Computed values

Formula	System	Functional	Remark	Result
rutile TiO2 with 1 Ti replaced by Ba and 1 oxygen vacancy in a supercell of 12 formula units	most stable of the configurations tested, unstressed P1 structure, axes as in ideal rutile with a ≤ b	PBEsol	not checked against measurements; the rutile cell is probably only metastable; the rutile cell is partly reconstructed; the rutile cell can't hold a distortion that may lower it; undoped rutile TiO2 comes out much too soft; includes local shifts around the defects	mean polar displacement of Ti along a 0.022 Å; mean polar displacement of Ti along b 0.016 Å; mean polar displacement of Ti along c 0.050 Å
Si-doped rutile TiO2 (1 Si replacing Ti in 8 formula units)	film of Cm symmetry, (110) orientation, epitaxially clamped to MoO2, axes of the rutile aristotype, a ≤ b convention	PBEsol	not checked against measurements; for one orientation of the dopants; undoped rutile TiO2 comes out much too soft; includes local shifts around the defects	mean polar displacement of Ti along a 0.025 Å; mean polar displacement of Ti along b 0.025 Å; mean polar displacement of Ti along c 0.008 Å
Ruddlesden-Popper phase Sr3Ti2O7 with 1 Zr substituted for Ti in a cell of 2 formula units	stress-free, space group C2, the ideal Ruddlesden-Popper cell's axes a ≤ b	PBEsol	not checked against measurements; its symmetry isn't settled; includes local shifts around the defects	mean polar displacement of Ti along a 0.000 Å; mean polar displacement of Ti along b 0.000 Å; mean polar displacement of Ti along c 0.007 Å
(Lu + Ta)-doped rutile TiO2 (8-f.u. cell, Ti sites substituted with 1 Lu and 1 Ta)	minimum-energy configuration among those examined, no residual stress, sp. gr. Cm, rutile parent-cell axes (a ≤ b)	r2SCAN+rVV10	not checked against measurements; undoped rutile TiO2 comes out much too soft; includes local shifts around the defects	mean polar displacement of Ti along a 0.027 Å; mean polar displacement of Ti along b 0.027 Å; mean polar displacement of Ti along c 0.002 Å
perovskite CaTiO3 with 1 Ga for Ti and 1 interstitial H in 8 formula units	lowest arrangement found, stress-free, space group P1, pseudocubic axes a ≤ b ≤ c	PBEsol	not checked against measurements; includes local shifts around the defects	mean polar displacement of Ti along a 0.014 Å; mean polar displacement of Ti along b 0.026 Å; mean polar displacement of Ti along c 0.051 Å
perovskite SrTiO3 with 1 Bi and 1 Li both substituting for Sr per 4 formula units	configuration: lowest-energy found, stress: none, space group: Pm, axes: pseudocubic (a ≤ b ≤ c)	LDA	not checked against measurements; omits the quantum motion that keeps real SrTiO3 non-polar; includes local shifts around the defects	mean polar displacement of Ti along a 0.000 Å; mean polar displacement of Ti along b 0.085 Å; mean polar displacement of Ti along c 0.162 Å
rutile TiO2 with 2 Ti replaced by Ga and 1 oxygen vacancy in a supercell of 24 formula units	lowest arrangement found, stress-free, space group Amm2, the ideal rutile cell's axes a ≤ b	LDA	not checked against measurements; undoped rutile TiO2 comes out much too soft; includes local shifts around the defects	mean polar displacement of Ti along a 0.015 Å; mean polar displacement of Ti along b 0.015 Å; mean polar displacement of Ti along c 0.000 Å
BaTiO3 perovskite	(111) film clamped to the lattice of SrRuO3, space group R3m, pseudocubic axes a ≤ b ≤ c	r2SCAN+rVV10	not checked against measurements	mean polar displacement of Ti along a 0.083 Å; mean polar displacement of Ti along b 0.083 Å; mean polar displacement of Ti along c 0.083 Å
anatase TiO2 co-doped with 2 P on Ti and 2 N on O sites per 8 formula units	stress-free P21 structure, lowest-energy arrangement identified, parent anatase axes, a ≤ b	LDA	not checked against measurements; includes local shifts around the defects	mean polar displacement of Ti along a 0.016 Å; mean polar displacement of Ti along b 0.016 Å; mean polar displacement of Ti along c 0.000 Å; ionic polarization from formal charges 23.1 μC/cm²
rutile TiO2 with 6 Sn for Ti in 8 formula units	one quasi-random cell, stress-free, space group Imm2, the ideal rutile cell's axes a ≤ b	LDA	not checked against measurements; functionals disagree on whether it's polar; undoped rutile TiO2 comes out much too soft; includes local shifts around the defects	mean polar displacement of Ti along a 0.000 Å; mean polar displacement of Ti along b 0.000 Å; mean polar displacement of Ti along c 0.014 Å; ionic polarization from formal charges 0.7 μC/cm²
rutile cell of 8 TiO2 formula units with 1 Ti replaced with Gd and 1 H inserted interstitially	most stable of the configurations tested, unstressed P1 structure, axes as in ideal rutile with a ≤ b	r2SCAN+rVV10	not checked against measurements; undoped rutile TiO2 comes out much too soft; includes local shifts around the defects	mean polar displacement of Ti along a 0.083 Å; mean polar displacement of Ti along b 0.059 Å; mean polar displacement of Ti along c 0.012 Å
anatase TiO2 with 1 Zn for Ti and 1 O vacancy in 16 formula units	lowest arrangement found, stress-free, space group Pm, the ideal anatase cell's axes a ≤ b	LDA	not checked against measurements; includes local shifts around the defects	mean polar displacement of Ti along a 0.000 Å; mean polar displacement of Ti along b 0.004 Å; mean polar displacement of Ti along c 0.007 Å
perovskite SrTiO3 with 4 Ba for Sr in 8 formula units	one quasi-random cell, (001) film at -2% biaxial strain, space group P42mc, pseudocubic axes a ≤ b	PBEsol	not checked against measurements; for one orientation of the dopants; omits the quantum motion that keeps real SrTiO3 non-polar; includes local shifts around the defects	mean polar displacement of Ti along a 0.000 Å; mean polar displacement of Ti along b 0.000 Å; mean polar displacement of Ti along c 0.184 Å
perovskite SrTiO3:La,Sc (2 La_Sr + 2 Sc_Ti per 8 f.u.)	Cc (No. 9), one stress-free SQS cell, pseudocubic setting with a ≤ b ≤ c	PBEsol	not checked against measurements; its symmetry isn't settled; omits the quantum motion that keeps real SrTiO3 non-polar; includes local shifts around the defects	mean polar displacement of Ti along a 0.061 Å; mean polar displacement of Ti along b 0.061 Å; mean polar displacement of Ti along c 0.094 Å
anatase TiO2 with 2 Y for Ti and 1 W for Ti in 8 formula units	lowest arrangement found, stress-free, space group P1, the ideal anatase cell's axes a ≤ b	r2SCAN+rVV10	not checked against measurements; the anatase cell is partly reconstructed; includes local shifts around the defects	mean polar displacement of Ti along a 0.003 Å; mean polar displacement of Ti along b 0.117 Å; mean polar displacement of Ti along c 0.013 Å; ionic polarization from formal charges 13.7 μC/cm²
perovskite SrTiO3:Zr (3 Zr_Ti per 8 f.u.)	one SQS realization, zero-stress geometry, s.g. P1, a ≤ b ≤ c in pseudocubic notation	LDA	not checked against measurements; omits the quantum motion that keeps real SrTiO3 non-polar; includes local shifts around the defects	mean polar displacement of Ti along a 0.068 Å; mean polar displacement of Ti along b 0.066 Å; mean polar displacement of Ti along c 0.041 Å
rutile TiO2 with 1 Mg for Ti and 2 Ta for Ti in 16 formula units	lowest arrangement found, stress-free, space group Cm, the ideal rutile cell's axes a ≤ b	LDA	not checked against measurements; the rutile cell can't hold a distortion that may lower it; functionals disagree on how polar it is; undoped rutile TiO2 comes out much too soft; includes local shifts around the defects	mean polar displacement of Ti along a 0.009 Å; mean polar displacement of Ti along b 0.009 Å; mean polar displacement of Ti along c 0.005 Å
SrTiO3 perovskite	(110) film clamped to the lattice of SrRuO3, space group Cc, pseudocubic axes a ≤ b	LDA	not checked against measurements; functionals disagree on how polar it is; omits the quantum motion that keeps real SrTiO3 non-polar	mean polar displacement of Ti along a 0.012 Å; mean polar displacement of Ti along b 0.012 Å; mean polar displacement of Ti along c 0.007 Å
rutile TiO2 with 3 Ga for Ti and 3 Ta for Ti in 8 formula units	one quasi-random cell, stress-free, space group Imm2, the ideal rutile cell's axes a ≤ b	PBEsol	not checked against measurements; its symmetry isn't settled; undoped rutile TiO2 comes out much too soft; includes local shifts around the defects	mean polar displacement of Ti along a 0.000 Å; mean polar displacement of Ti along b 0.000 Å; mean polar displacement of Ti along c 0.118 Å
rutile cell of 8 TiO2 formula units with 1 Ti replaced with Be and 2 H inserted interstitially	most stable of the configurations tested, unstressed P1 structure, axes as in ideal rutile with a ≤ b	r2SCAN+rVV10	not checked against measurements; the rutile cell is partly reconstructed; undoped rutile TiO2 comes out much too soft; includes local shifts around the defects	mean polar displacement of Ti along a 0.010 Å; mean polar displacement of Ti along b 0.040 Å; mean polar displacement of Ti along c 0.060 Å
rutile cell of 8 TiO2 formula units with 1 O replaced with N and 1 H inserted interstitially	minimum-energy configuration among those examined, no residual stress, sp. gr. Cm, rutile parent-cell axes (a ≤ b)	PBEsol	not checked against measurements; its symmetry isn't settled; undoped rutile TiO2 comes out much too soft; includes local shifts around the defects	mean polar displacement of Ti along a 0.080 Å; mean polar displacement of Ti along b 0.032 Å; mean polar displacement of Ti along c 0.000 Å
perovskite CaTiO3:Y,F (1 Y_Ti + 1 F_O per 8 f.u.)	lowest-energy configuration found, zero stress, space group P1, pseudocubic axes with a ≤ b ≤ c	LDA	not checked against measurements; includes local shifts around the defects	mean polar displacement of Ti along a 0.052 Å; mean polar displacement of Ti along b 0.046 Å; mean polar displacement of Ti along c 0.013 Å
rutile cell of 8 TiO2 formula units with 2 Ti replaced with In and 2 H inserted interstitially	lowest arrangement found, stress-free, space group Ima2, the ideal rutile cell's axes a ≤ b	r2SCAN+rVV10	not checked against measurements; undoped rutile TiO2 comes out much too soft; includes local shifts around the defects	mean polar displacement of Ti along a 0.047 Å; mean polar displacement of Ti along b 0.047 Å; mean polar displacement of Ti along c 0.000 Å; ionic polarization from formal charges 9.1 μC/cm²
perovskite CaTiO3:Mg,La (1 Mg_Ti + 2 La_Ca per 8 f.u.)	lowest-energy configuration found, zero stress, space group P1, pseudocubic axes with a ≤ b ≤ c	r2SCAN+rVV10	not checked against measurements; the perovskite cell's tilts and polarity may come from its cation order; functionals disagree on how polar it is; includes local shifts around the defects	mean polar displacement of Ti along a 0.006 Å; mean polar displacement of Ti along b 0.005 Å; mean polar displacement of Ti along c 0.049 Å
Ruddlesden-Popper phase Sr2TiO4 with 1 Ba substituted for Sr in a cell of 4 formula units	SG P4mm, stress = 0, ideal RP axes a ≤ b	LDA	not checked against measurements; includes local shifts around the defects	mean polar displacement of Ti along a 0.000 Å; mean polar displacement of Ti along b 0.000 Å; mean polar displacement of Ti along c 0.001 Å; ionic polarization from formal charges 1.0 μC/cm²
perovskite SrTiO3:Mg (1 Mg_Sr per 4 f.u.)	stress-free, space group Pm, pseudocubic axes a ≤ b ≤ c	LDA	not checked against measurements; omits the quantum motion that keeps real SrTiO3 non-polar; includes local shifts around the defects	mean polar displacement of Ti along a 0.065 Å; mean polar displacement of Ti along b 0.000 Å; mean polar displacement of Ti along c 0.182 Å
rutile TiO2 with 2 Ti replaced by Ga and 1 oxygen vacancy in a supercell of 8 formula units	pseudomorphic (110) film on IrO2, lowest-energy arrangement identified, space group P1, parent rutile axes, a ≤ b	LDA	not checked against measurements; for one orientation of the dopants; undoped rutile TiO2 comes out much too soft; includes local shifts around the defects	mean polar displacement of Ti along a 0.111 Å; mean polar displacement of Ti along b 0.047 Å; mean polar displacement of Ti along c 0.086 Å
anatase-structured TiO2–HfO2 ordered as a (001) superlattice	3 and 1 cation planes in turn, stress-free, space group C2, the ideal anatase cell's axes a ≤ b	PBEsol	not checked against measurements; functionals disagree on whether it's polar	mean polar displacement of Ti along a 0.019 Å; mean polar displacement of Ti along b 0.019 Å; mean polar displacement of Ti along c 0.000 Å
rutile TiO2 with 1 Y for Ti and 1 interstitial H in 8 formula units	lowest arrangement found, stress-free, space group P1, the ideal rutile cell's axes a ≤ b	PBEsol	not checked against measurements; undoped rutile TiO2 comes out much too soft; includes local shifts around the defects	mean polar displacement of Ti along a 0.083 Å; mean polar displacement of Ti along b 0.053 Å; mean polar displacement of Ti along c 0.014 Å
Te-substituted anatase TiO2 (4 Te on Ti sites per 8 formula units)	stress-free P1 structure, one SQS configuration, indexed on the ideal anatase cell with a ≤ b	r2SCAN+rVV10	not checked against measurements; the anatase cell is partly reconstructed; functionals give different forms of the anatase cell; includes local shifts around the defects	mean polar displacement of Ti along a 0.330 Å; mean polar displacement of Ti along b 0.080 Å; mean polar displacement of Ti along c 0.251 Å
(Dy + Ta)-doped rutile TiO2 (8-f.u. cell, Ti sites substituted with 1 Dy and 1 Ta)	minimum-energy configuration among those examined, no residual stress, sp. gr. Cm, rutile parent-cell axes (a ≤ b)	PBEsol	not checked against measurements; undoped rutile TiO2 comes out much too soft; includes local shifts around the defects	mean polar displacement of Ti along a 0.039 Å; mean polar displacement of Ti along b 0.039 Å; mean polar displacement of Ti along c 0.014 Å
anatase TiO2 with 2 Lu for Ti and 1 O vacancy in 8 formula units	lowest arrangement found, stress-free, space group P1, the ideal anatase cell's axes a ≤ b	PBEsol	not checked against measurements; the anatase cell is probably only metastable; the anatase cell is partly reconstructed; an anion lies between two sites, so this means little; includes local shifts around the defects	mean polar displacement of Ti along a 0.045 Å; mean polar displacement of Ti along b 0.000 Å; mean polar displacement of Ti along c 0.057 Å; ionic polarization from formal charges 14.6 μC/cm²